Computed values

Calculations on YHfTaB6 (space group P-6m2) with r²SCAN yield a bulk modulus K of 242 GPa.
With HSEsol, we obtain for InLaN$_{2}$ (space group Pna2$_{1}$) an enthalpy of formation of -0.70 eV/atom.
With r²SCAN, we obtain for RuScSr$_{2}$O$_{6}$ (space group P2$_{1}$/c) an atomic volume of 12.7 Å³/atom.
With HSEsol, we obtain for Cu16CdZn7Si7PoTe32 (space group P-42m) a ρ of 5.93 g/cm³ and an E$_{hull}$ (compound itself excluded from the hull) of 13 meV per atom.
With r²SCAN, we obtain for RbNaO (space group P4/nmm) an atomic volume of 17.8 Å³/atom.
Calculations on the (01-15) surface plane of Pt$_{2}$PdBa (space group R-3m) with GGA-PBEsol yield a work function Φ of 3.15 eV.
With r²SCAN, we obtain for Ta$_{6}$KSi$_{6}$N$_{15}$ (space group P-62m) (remark: the magnetic order is undecided) a largest atomic magnetic moment of 0.05 μ_B, a saturation magnetization of 0.04 T and an abs(P(E$_{F}$)) of 66 %.
Calculations on CuNbMoO6 (space group P21) with r²SCAN yield a net magnetic moment μ of 0.00 μ_B/atom.
With r²SCAN, we obtain for ordered ZnSn$_{0.5}$Si$_{0.5}$N$_{2}$ (space group Pc) an enthalpy of formation of -0.51 eV/atom.
With r²SCAN, we obtain for Ta$_{4}$Ba$_{5}$O$_{14}$ (space group C2/m) a bulk modulus K of 129 GPa.
Calculations on PbGd15O24 (space group P-1) with r²SCAN yield a theoretical minimum direct band gap of 1.55 eV.
With r2SCAN+rVV10, we obtain for the (100) surface of Ir8As8Te3Se5 (space group P1) a surface formation energy of 1.13 J m⁻².
Calculations on the (0001) surface of Cu3AsTe3Se (space group R3m) with RPBE yield an adsorption energy of CO calculated with the RPBE functional of -0.52 eV.
With r²SCAN, we obtain for O$_{\mathrm{i}}$ in GaTi$_{4}$Ge (space group P-6) a single-atom oxygen binding energy in the host of 4.56 eV, a relaxation volume Ω$_{rel}$ of an interstitial oxygen atom of 4.8 Å3 and a change in total magnetic moment of the cell on adding one O atom of 0.03 μ_B.
Calculations on InSn2Sb (space group R3m) with r2SCAN+rVV10 (remark: 39% if the elements aren't told apart) yield a percentage area of the main crystallographic form in the equilibrium habit of 26 %.
With HSE06, we obtain for Nd$_{2}$Te$_{3}$O$_{12}$ (space group P-3m1) an atomic volume of 16.4 Å³/atom.
With the study of doping limits (r2SCAN+rVV10, against HSE06's band edges), we obtain for BeSb$_{2}$ (space group C2/c) a p-type Fermi level limit above E$_{v}$ of -0.65 eV and an n-type doping limit below the conduction band minimum of -0.40 eV.
With r²SCAN, we obtain for Sc17TaMo2TcO36 (space group P1) a theoretical VBM–CBM gap of 1.06 eV.
With r2SCAN+rVV10, we obtain for the (23-1) surface of CsCdZn3Ga3Al2Te3Se9 (space group P1) (remark: perhaps lowered by a distortion) a surface formation energy of 0.56 J m⁻².
With r²SCAN, we obtain for the (010) surface plane of SnBaO$_{2}$ (space group P2$_{1}$/c) an ionisation energy of 3.56 eV.
With r²SCAN, we obtain for V2Pd (space group Fmmm) an enthalpy of formation of -0.16 eV/atom.
With r2SCAN+rVV10, we obtain for Cd$_{3}$Bi$_{2}$OF$_{10}$ (space group P1) a ρ of 7.32 g/cm³, an E$_{hull}$ (compound itself excluded from the hull) of 34 meV per atom and an E$_{coh}$ per atom of 3.74 eV/atom.
Calculations on defect chalcopyrite Ga$_{2}$ZnS$_{4}$ (space group I-4) with r²SCAN yield a ρ of 3.77 g/cm³ and an E$_{hull}$ (compound itself excluded from the hull) of -30 meV per atom. As measured, Ga2ZnS4 (I-4) has a density of 3.8 g/cm³ (thiogallate).
Calculations on Ag3Cr4S8 (space group R3m) with HSE06 yield a theoretical VBM–CBM gap of 0.00 eV.
With r2SCAN+rVV10, we obtain for ordered Hf$_{1.5}$Zr$_{1.5}$O$_{5}$Se (space group Pc) an atomic volume of 12.4 Å³/atom.
With r²SCAN, we obtain for Ta$_{2}$HfSc$_{6}$NaC$_{6}$Cl$_{6}$ (space group C2/m) an enthalpy of formation of -1.56 eV/atom.
Calculations on NiCu7Al6 (space group R-3m) with r²SCAN yield a bulk modulus K of 147 GPa.
Calculations on Be$_{3}$LaN$_{3}$ (space group Pm-3n) with r²SCAN yield a net magnetic moment μ of 0.00 μ_B/atom.
Calculations on the (001) surface plane of V$_{3}$Zr$_{2}$ScN$_{3}$ (space group Pmmn) with r²SCAN yield a surface formation energy of 1.58 J m⁻².
Calculations on CdPt$_{4}$Pd$_{9}$Cr$_{8}$Mg$_{2}$ (space group P4/mmm) with r2SCANh yield an atomic volume of 15.0 Å³/atom.
Calculations on Sn₁₆Al₃₁AuTe₁₆ (space group P2) with HSEsol yield a theoretical fundamental gap including spin–orbit effects of 0.54 eV, a ρ of 4.38 g/cm³ and an E$_{hull}$ (compound itself excluded from the hull) of 107 meV per atom.
Calculations on AlY$_{3}$O$_{6}$ (space group Pnma) (ion: Cu, by: interstitial, directions: 1) with r2SCAN (on a learned potential's structures, which DFT didn't relax again where its forces were small, with any size correction from that potential's own relaxations) yield a diffusion barrier of interstitial copper along the most favourable path of 2.01 eV.